Calculated properties

La2Ni16Ga (R3m, No. 160) by r²SCAN -> electric field gradient V_zz at Ga -0.17 ×10²¹ V/m², η_Q(Ga) 0.00, magnitude of e²qQ/h at the Ga site 0.707 MHz, highest nuclear quadrupole resonance frequency of gallium 0.354 MHz
TmPaS4 (P2/m) by r2SCAN+rVV10 (remark: 4f levels left out) -> distance to the convex hull 45 meV per atom, density 5.58 g cm⁻³
Tl2MnBr4 (P21/m, No. 11) by r2SCAN+U+rVV10 -> Mn-site μ_spin magnitude (incl. SOC) 4.38 Bohr magnetons
C6H10BaNiO11 (Cc, No. 9) by r2SCAN+U+rVV10 -> shear modulus 13.2 GPa, elastic modulus 33.6 GPa, Poisson ratio (ν) 0.28, density 2.57 g cm⁻³, bulk modulus of elasticity 24.7 GPa, universal anisotropy index A^U 0.61
Sr2NiZn3Ge4 (P-4m2, No. 115) by r²SCAN (remark: metallic, and in good metals electrons carry most of the heat) -> K/μ 2.13, longitudinal elastic wave velocity (v_l) 4.32 km s⁻¹, transverse speed of sound 2.32 km s⁻¹, Debye velocity 2.59 km s⁻¹, T_D 287 K, minimum phonon thermal conductivity 0.69 W/m·K
beta-cobalt pyroarsenate (C2/m, No. 12) by HSE06 -> calculated bandgap energy 3.82 eV
BaCuPuTe3 (Cmcm, No. 63) by r2SCAN+rVV10 -> d_NN(Cu–Te) 2.63 angstrom, d_NN(Pu–Te) 3.07 angstrom, d_NN(Ba–Te) 3.46 angstrom
lanthanum diarsenide (LaAs2) (Cc, No. 9) by r2SCAN shifted to the HSE06 gap -> calculated absorption onset energy minus bandgap 0.36 eV, direct absorption onset at α = 10 μm⁻¹ 1.65 eV, direct optical absorption coefficient α at λ = 589 nm 33 per μm, ideal PCE at 0.5 μm absorber thickness (direct transitions only) 22.9 %